Computed values

HgTlAsSe (space group R3m) / DFT (r2SCAN) / density: 7.661 g/cc / mean nearest-neighbour distance: 2.655 angstrom / a-axis length: 4.408 angstrom / length of lattice vector c: 21.59 angstrom / average distance from the Tl site to its 4 nearest neighbors: 2.697 angstrom
Cu2InCd3Mg2 (space group C222, no. 21) / DFT (r2SCAN) / density: 7.116 g/cc / mean nearest-neighbour distance: 2.899 angstrom / a-axis length: 6.056 angstrom / b-axis lattice constant: 7.773 angstrom / length of lattice vector c: 6.224 angstrom / average distance from the In site to its 12 nearest neighbors: 2.978 angstrom
TaNbB4 (space group Pmmm) / DFT (r2SCAN) / density: 9.567 g/cc / mean nearest-neighbour distance: 2.001 angstrom
SnInMgAs (space group P4mm, no. 99) / DFT-PBEsol / density: 5.915 g/cc / mean nearest-neighbour distance: 2.815 angstrom / a-axis length: 3.757 angstrom / length of lattice vector c: 6.618 angstrom / average distance from the As site to its 12 nearest neighbors: 3.224 angstrom
Sn3IrCe (space group I4mm, no. 107) / DFT-PBEsol / density: 9.404 g/cc / mean nearest-neighbour distance: 2.722 angstrom / a-axis length: 4.731 angstrom / length of lattice vector c: 10.86 angstrom / avg. 1NN shell distance (Sn site): 2.770 angstrom
CuPd2Al (space group P4/mmm, no. 123) / DFT (r2SCAN) / density: 9.274 g/cc / mean nearest-neighbour distance: 2.629 angstrom / a-axis length: 3.968 angstrom / length of lattice vector c: 3.450 angstrom / average distance from the Al site to its 12 nearest neighbors: 2.688 angstrom
wurtzite mercury(II) telluride / DFT-PBEsol / density: 7.866 g/cc / mean nearest-neighbour distance: 2.822 angstrom / a-axis length: 4.603 angstrom / length of lattice vector c: 7.553 angstrom / average distance from the Hg site to its 4 nearest neighbors: 2.823 angstrom [expt.: HgTe (coloradoite, F-43m): density 8.07 g/cm³ (natural mineral)]
Hf4Se7Te (space group P3m1) / r²SCAN+D3(BJ) / density: 7.457 g/cc / mean nearest-neighbour distance: 2.684 angstrom / a-axis length: 3.774 angstrom / length of lattice vector c: 25.17 angstrom / average distance from the Hf site to its 6 nearest neighbors: 2.694 angstrom
PdFe6Mn (space group Pmm2, no. 25) / DFT (r2SCAN) / density: 8.171 g/cc / mean nearest-neighbour distance: 2.487 angstrom / a-axis length: 2.962 angstrom / b-axis lattice constant: 4.170 angstrom / length of lattice vector c: 8.168 angstrom / average distance from the Pd site to its 8 nearest neighbors: 2.574 angstrom
Ti2Ni12Si7 (space group P-3) / DFT (r2SCAN) / density: 6.683 g/cc / mean nearest-neighbour distance: 2.292 angstrom / a-axis length: 9.196 angstrom / length of lattice vector c: 3.381 angstrom / average distance from the Ti site to its 20 nearest neighbors: 2.990 angstrom
ZnNi2PdY4 (space group R-3m, no. 166) / DFT (r2SCAN) / density: 6.503 g/cc / mean nearest-neighbour distance: 2.954 angstrom / a-axis length: 4.882 angstrom / length of lattice vector c: 23.93 angstrom / average distance from the Ni site to its 14 nearest neighbors: 3.190 angstrom
ordered MnAl1.5Ga1.5 (space group P2/m, no. 10) / DFT-PBEsol / density: 6.058 g/cc / mean nearest-neighbour distance: 2.626 angstrom / a-axis length: 4.717 angstrom / b-axis lattice constant: 5.290 angstrom / length of lattice vector c: 4.764 angstrom / conventional-cell β: 112.7 degrees